* Si3H, atomically thin sheet: BLYP ionisation energy 4.5 eV
* PtSnS4, atomically thin sheet: DFT-PBEsol ionisation energy 6.1 eV
* CdZnI4, atomically thin sheet: PBE+U ionisation energy 6.1 eV
* ZrSn2S6, atomically thin sheet: r²SCAN+rVV10 ionisation energy 6.9 eV
* BiSbTe3, atomically thin sheet: DFT-HSE06 (remark: doubtful) ionisation energy 5.4 eV
* WSe2, atomically thin sheet: AM05 ionisation energy 5.3 eV
* MoTe2, sheet: DFT-PBE ionisation energy 4.9 eV
* InSbSeTe2, atomically thin sheet, on the lattice of BiSbSeTe2: DFT-PBE (remark: doubtful) ionisation energy 5.5 eV
* MgHgCl4, atomically thin sheet: DFT-HSE06 ionisation energy 8.5 eV
* Sn3GeSSe7, atomically thin sheet: PBE+D3(BJ) (remark: doubtful) ionisation energy 6.1 eV
* Ti2Se3S, sheet, +3% biaxial strain in its plane: PBE+rVV10L ionisation energy 6.3 eV
* ScBiSb2Se6, atomically thin sheet: DFT-HSE06 (remark: doubtful) ionisation energy 6.2 eV